Calculated properties

H6Li2MgZn (R3, No. 146) by r2SCAN meta-GGA (remark: doubtful: the cell and its end members may not have kept one structure) => E_mix (ref. LiMgH3 and LiZnH3, both R3c) 19.50 meV/atom